Crystal & Case & Functional & Remark & Result \\
\hline
gas-phase conversion of Ta(NH2)Br4 to Ta(NH2)2Br3 via protonolysis by NH3 with release of HBr & - & PBE0-D3(BJ)//ωB97X-D3(BJ) & the same calculation in ωB97M-V missed its lab check on transition metals' reaction enthalpies & reaction enthalpy at 298 K 46.7 kJ/mol \\
the gas-phase ligand exchange MoF5 + AlH(CH3)2 → MoHF4 + Al(CH3)2F & - & ωB97M-V//ωB97X-D3(BJ) & not checked against measurements & reaction enthalpy at 298 K -110.5 kJ/mol; Gibbs energy of reaction at 100 °C and 1 bar -110.8 kJ/mol; Gibbs energy of reaction at 200 °C and 1 bar -111.2 kJ/mol; Gibbs energy of reaction at 300 °C and 1 bar -111.7 kJ/mol; Gibbs energy of reaction at 400 °C and 1 bar -112.1 kJ/mol \\
gas-phase conversion of Sn(CH3)4 to Sn(CH3)3I via protonolysis by HI with release of CH4 & - & r2SCAN-D4//ωB97X-D3(BJ) & - & reaction enthalpy at 298 K -149.8 kJ/mol \\
formation of IrH(CO)2 and GeH3OC(CH3)(CHC(CH3)(O)) from Ir(acac)(CO)2 and GeH4 via gas-phase ligand exchange & acac: acetylacetonate & PBE0-D3(BJ)//ωB97X-D3(BJ) & not checked against measurements & reaction enthalpy at 298 K 205.9 kJ/mol \\
metathesis reaction RuF5 + Al(CH3)2Cl → RuClF4 + Al(CH3)2F in the gas phase & - & PBE0-D3(BJ)//ωB97X-D3(BJ) & not checked against measurements & reaction enthalpy at 298 K -83.7 kJ/mol \\
Pt(CH3)2(CO)2 + CH3OH → PtH(CH3O)(CH3)2(CO)2 (gas phase, oxidative addition) & - & CCSD(T)//ωB97X-D3(BJ) & the same calculation in ωB97M-V missed its lab check on transition metals' reaction enthalpies; the path may end in a higher isomer of the product & reaction enthalpy at 298 K 114.7 kJ/mol \\
gas-phase abstraction Al(CH3CH(CH3)O)(CH3)2 + CF3 → Al(CH3CH(CH3)O)(CH2)(CH3) + CHF3 & - & CCSD(T)//ωB97X-D3(BJ) & - & reaction enthalpy at 298 K -35.0 kJ/mol \\
gas-phase reaction CH3CH2N(CH3)CH3 → HN(CH3)2 + C2H4 & - & ωB97M-V//PBE0-D3(BJ) & not checked against measurements & reaction enthalpy at 298 K 88.0 kJ/mol \\
gas-phase ligand exchange Co(tmeda)Cl2 + Al(C2H5)3 → Co(tmeda)(C2H5)Cl + Al(C2H5)2Cl & tmeda: tetramethylethylenediamine & r2SCAN-D4//ωB97X-D3(BJ) & not checked against measurements & reaction enthalpy at 298 K 17.0 kJ/mol \\
metathesis reaction VCl4 + SiH2Cl2 → VHCl3 + SiHCl3 in the gas phase & - & CCSD(T)//ωB97X-D3(BJ) & not checked against measurements & reaction enthalpy at 298 K 39.3 kJ/mol \\
the gas-phase protolysis HfF4 + (CH3)3CNH2 → Hf((CH3)3CNH)F3 + HF & - & CCSD(T)//ωB97X-D3(BJ) & the same calculation in ωB97M-V missed its lab check on transition metals' reaction enthalpies & reaction enthalpy at 298 K 89.3 kJ/mol \\
homogeneous gas-phase silylation step W(CH3)6 + SiH4 → W(SiH3)(CH3)5 + CH4 & - & r2SCAN-D4//ωB97X-D3(BJ) & not checked against measurements & reaction enthalpy at 298 K -58.7 kJ/mol \\
the gas-phase oxidative addition Mo(EtCp)2 + SiH4 → MoH(EtCp)2(SiH3) & - & PBE0-D3(BJ)//ωB97X-D3(BJ) & the same calculation in ωB97M-V missed its lab check on transition metals' reaction enthalpies & reaction enthalpy at 298 K -149.0 kJ/mol \\
metathesis reaction WBr5 + AlH(CH3)2 → WHBr4 + Al(CH3)2Br in the gas phase & - & PBE0-D3(BJ)//ωB97X-D3(BJ) & not checked against measurements; strong spin-orbit coupling is left out & reaction enthalpy at 298 K -94.5 kJ/mol \\
vapor-phase protonolysis CpRh(η⁴-C4H6) + PH3 → Rh(CH2CHCHCH2)(PH2) + CpH & - & PBE0-D3(BJ)//ωB97X-D3(BJ) & the same calculation in ωB97M-V missed its lab check on transition metals' reaction enthalpies & reaction enthalpy at 298 K 164.9 kJ/mol \\
gas-phase conversion of Ta(OH)2Cl3 to Ta(OH)3Cl2 via protonolysis by H2O with release of HCl & - & ωB97M-V//ωB97X-D3(BJ) & this method missed its lab check on transition metals' reaction enthalpies & reaction enthalpy at 298 K -4.0 kJ/mol; Gibbs energy of reaction at 100 °C and 1 bar -2.2 kJ/mol; Gibbs energy of reaction at 200 °C and 1 bar -2.1 kJ/mol; Gibbs energy of reaction at 300 °C and 1 bar -2.2 kJ/mol; Gibbs energy of reaction at 400 °C and 1 bar -2.4 kJ/mol \\
gas-phase conversion of GeCl2F2 to GeClF3 via protonolysis by HF with release of HCl & - & CCSD(T)//ωB97X-D3(BJ) & - & reaction enthalpy at 298 K 4.1 kJ/mol \\
metathesis reaction RuH3Cl + SiH4 → RuH4 + SiH3Cl in the gas phase & - & CCSD(T)//ωB97X-D3(BJ) & not checked against measurements; a species has a lower, rearranged form; a species is a high-lying singlet, not what would really form & reaction enthalpy at 298 K -22.8 kJ/mol \\
gas-phase ligand exchange SiH(N(CH3)2)3 + AlCl3 → SiHCl(N(CH3)2)2 + Al(N(CH3)2)Cl2 & - & r2SCAN-D4//ωB97X-D3(BJ) & not checked against measurements & reaction enthalpy at 298 K 7.6 kJ/mol \\
Rh(Me-amd)(CO)2(g) + CH3(g) → Rh(CH3NC(CH3)NCH2)(CO)2(g) + CH4(g) & Me-amd: N,N'-dimethylacetamidinate & PW6B95-D3(BJ)//ωB97X-D3(BJ) & the same calculation in ωB97M-V missed its lab check on transition metals' reaction enthalpies & reaction enthalpy at 298 K -89.9 kJ/mol \\
the gas-phase reaction MoO2(acac)2 + SiH3NHSiH3 → MoO2(N(SiH3)2)(acac) + Hacac & second reactant: a molecular model of an imide bridge; surface modeled: silicon nitride; Hacac: acetylacetone (enol), acac: acetylacetonate & ωB97M-V//ωB97X-D3(BJ) & not checked against measurements & reaction enthalpy at 298 K 51.1 kJ/mol; Gibbs energy of reaction at 100 °C and 1 bar 46.2 kJ/mol; Gibbs energy of reaction at 200 °C and 1 bar 44.4 kJ/mol; Gibbs energy of reaction at 300 °C and 1 bar 42.6 kJ/mol; Gibbs energy of reaction at 400 °C and 1 bar 40.7 kJ/mol \\
the gas-phase protolysis GeHF3 + HF → GeF4 + H2 & - & PW6B95-D3(BJ)//ωB97X-D3(BJ) & - & reaction enthalpy at 298 K -32.6 kJ/mol \\
gas-phase reaction WO2Cl2 + (CH3)2NNH2 → WO2(CH3N(CH3)NH)Cl + HCl & - & PBE0-D3(BJ)//ωB97X-D3(BJ) & the same calculation in ωB97M-V missed its lab check on transition metals' reaction enthalpies & reaction enthalpy at 298 K -3.7 kJ/mol \\
gas-phase protolysis WHCp2I + HI → WCp2I2 + H2 & - & PBE0-D3(BJ)//ωB97X-D3(BJ) & the same calculation in ωB97M-V missed its lab check on transition metals' reaction enthalpies & reaction enthalpy at 298 K -54.2 kJ/mol \\
gas-phase conversion of AlCl2F to AlCl3 via protonolysis by HCl with release of HF & - & PW6B95-D3(BJ)//ωB97X-D3(BJ) & - & reaction enthalpy at 298 K 24.0 kJ/mol \\
the gas-phase protolysis SiHCl2I + HI → SiHClI2 + HCl & - & PW6B95-D3(BJ)//ωB97X-D3(BJ) & - & reaction enthalpy at 298 K 14.7 kJ/mol \\
gas-phase insertion pathway from SiH2Cl2 + SiHCl to SiH2ClSiHCl2 & - & PW6B95-D3(BJ)//ωB97X-D3(BJ) & - & reaction enthalpy at 298 K -183.8 kJ/mol \\
gas-phase insertion Ni(tmeda)Cl2 + SiF2 → Ni(SiClF2)(tmeda)Cl & tmeda: tetramethylethylenediamine & PW6B95-D3(BJ)//ωB97X-D3(BJ) & the same calculation in ωB97M-V missed its lab check on transition metals' reaction enthalpies & reaction enthalpy at 298 K -134.5 kJ/mol \\
gas-phase protolysis Cu(P(CH3)3)Cp + HCl → Cu(P(CH3)3)Cl + CpH & - & PW6B95-D3(BJ)//ωB97X-D3(BJ) & the same calculation in ωB97M-V missed its lab check on transition metals' reaction enthalpies & reaction enthalpy at 298 K -46.0 kJ/mol \\
the gas-phase ligand exchange HfI4 + Al(N(CH3)2)3 → Hf(N(CH3)2)I3 + Al(N(CH3)2)2I & - & r2SCAN-D4//ωB97X-D3(BJ) & not checked against measurements & reaction enthalpy at 298 K -26.4 kJ/mol \\
metathesis reaction MoH(O)2Cl + SiH4 → MoH2(O)2 + SiH3Cl in the gas phase & - & CCSD(T)//ωB97X-D3(BJ) & not checked against measurements & reaction enthalpy at 298 K 69.3 kJ/mol \\
Mo(CH2CHCHCH2)2 + Si2H6 → Mo(CH2CHCHCH2)2(SiH3)2 (gas phase, oxidative addition) & - & r2SCAN-D4//ωB97X-D3(BJ) & the same calculation in ωB97M-V missed its lab check on transition metals' reaction enthalpies; a species has a lower, rearranged form; the bond is only partly broken in the product & reaction enthalpy at 298 K -134.3 kJ/mol \\